Computed values

crystal, symmetry, method, result
C14H16O8S, P21, r²SCAN+rVV10 shifted to the HSE06 gap, refractive index at 589 nm (at 38° from a) 1.64; refractive index at 589 nm (along b) 1.70; refractive index at 589 nm (at 27° from c) 1.73
Zr2Ba3S7, Cmmm, r²SCAN+rVV10 shifted to the HSE06 gap, refractive index at 589 nm (along a) 3.23; refractive index at 589 nm (along b) 3.21; refractive index at 589 nm (along c) 3.27
Fe4YBaO7, P21, r²SCAN+U shifted to the HSE06 gap, refractive index at 589 nm (at 41° from c) 2.15; refractive index at 589 nm (at 42° from a) 2.25; refractive index at 589 nm (along b) 2.28
ZnCuBaF7, P21/c, r²SCAN shifted to the HSE06 gap, refractive index at 589 nm (at 28° from a) 1.70; refractive index at 589 nm (along b) 1.71; refractive index at 589 nm (at 31° from c) 1.73